Computed values

| crystal | space group | case | theory | remark | E_surf [J m-2] |
|---|---|---|---|---|---|
| W8VBa7O32(010) surface | P1 | - | r2SCAN meta-GGA | - | 0.40 |
| BaIn2P2 | P63/mmc | (20-21) surface | r2SCAN+rVV10 | may be polar | 0.85 |
| MgHo2Te4(100) surface | Fd-3m | - | r2SCAN+rVV10 | may be polar | 0.64 |
| ZnNi6W(113) surface | P4/mmm | NM calculation | r2SCAN meta-GGA | - | 2.49 |
| Au2Ag2Ba5(001) surface | Cmce | - | r2SCAN meta-GGA | - | 0.45 |
| ZrSc3O(001) surface | Cm | - | r2SCAN meta-GGA | - | 1.51 |
| SnHgCu2Te2Se2(100) surface | C2 | - | r2SCAN meta-GGA | - | 0.27 |
| V5Se4(10-1) surface | C2/m | - | r2SCAN meta-GGA | - | 0.56 |
| InRb2Ge4As7(40-1) surface | Cm | - | r2SCAN+rVV10 | may be polar | 0.52 |
| W4LiNaO12(100) surface | Amm2 | - | r2SCAN meta-GGA | - | 0.99 |
| gamma-Nb5Si3(11-22) surface | - | - | r2SCAN meta-GGA | - | 2.15 |
| Sc4RhIn3 | Im-3m | (321) surface | r2SCAN meta-GGA | - | 1.10 |
| Zr5Si4 | P21/c | (100) surface | r2SCAN meta-GGA | - | 1.72 |
| TiTa2C | Cmmm | (021) surface | r2SCAN+rVV10 | - | 3.05 |
| Zr6ON2(010) surface | Pnnm | - | r2SCAN meta-GGA | - | 2.37 |
| Pt5Ba(20-21) surface | P6/mmm | - | r2SCAN meta-GGA | - | 1.46 |
| triclinic V2CoO6(120) surface | - | - | r2SCAN+U | perhaps lowered by a distortion | 0.69 |
| InBa2(001) surface | Pnma | - | r2SCAN meta-GGA | - | 0.42 |
| GaLaOS2(010) surface | Pbcm | - | r2SCAN meta-GGA | - | 0.74 |
| Ga2MgTe2Se2(13-1) surface | C2 | - | r2SCAN+rVV10 | - | 0.58 |
| Mg3Rh4As | Im-3m | (310) surface | r2SCAN meta-GGA | - | 1.84 |
| Ta3NbC4 | P-6m2 | (10-11) surface | r2SCAN meta-GGA | - | 2.67 |
| MnSc2O4 | Fd-3m | (210) surface | r2SCAN meta-GGA | - | 1.64 |
| Al3TaZr4(111) surface | I4/mcm | - | DFT (PBEsol) | - | 2.00 |